Q: What does HSE give for Rb3Tl3Cl2Br4 (No. 8)?
A: The mean interatomic distance between thallium and its 6 nearest neighbouring atoms is 3.365 Å and the mean interatomic distance between rubidium and its 6 nearest neighbouring atoms is 3.404 Å.

Q: What does r²SCAN give for La3Tl4Sn2 (C2/m)?
A: The mean interatomic distance between thallium and its 6 nearest neighbouring atoms is 3.122 Å.